First-principles data

hybrid DFT (HSE06) predicts that Co migration by the interstitial mechanism in α-quartz GeO2 (P3121) (path: the lowest for long-range travel along one line, charge +2) (remark: a rival form or path lies close; the supercell may bias an open shell's anisotropy; not checked against measurements) has a lowest principal component of the activation elastic dipole tensor, transition state minus the orientation average of the ground state (positive if the crystal expands) of -3.2 eV, an intermediate principal component of the activation elastic dipole, saddle point minus orientation-averaged ground state (positive if it expands the crystal) of -2.6 eV and a ΔP_max, largest principal elastic dipole of the transition state after subtracting the orientation-averaged ground-state dipole (positive for dilatation of the crystal) of 2.8 eV.